{"formula": "La₃PdZn", "sg": "C2/m, no. 12", "xc": "SevenNet-l3i5 (machine-learned potential)", "formation energy from the elements [eV/atom]": -0.44}
{"formula": "HfSeHBr", "sg": "R3m, no. 160", "case": "freestanding sheet, 1 layer", "xc": "MACE-MPA-0+D3(BJ) (machine-learned potential)", "formation energy from the elements [eV/atom]": -1.22}